Crystal & Case & Method & Incipient Zn–C bond distance [Å] & Mayer bond order of the developing zinc–carbon bond \\
\hline
the transition state of the gas-phase ligand exchange Si(CH2CH3)2(CH3)2 + Zn(C2H5)2 → Si(CH2CH3)3(CH3) + Zn(C2H5)(CH3) & singlet path & ωB97X-D3(BJ) & 2.09 & 0.64 \\